Calculated properties

Compound & Case & Method & Remark & Enthalpy at 298 K with respect to the infinitely separated reactants [kJ mol⁻¹] \\
\hline
reactant complex of the gas-phase abstraction Ru(CH2CHCH2)2(cod) + H → Ru(cyclo[CH2CH2CHCHCH2CHCHCH])(CH2CHCH2)2 + H2 & doublet; cod: 1,5-cyclooctadiene & PW6B95-D3(BJ)//ωB97X-D3(BJ) & not checked against measurements & -63.9 \\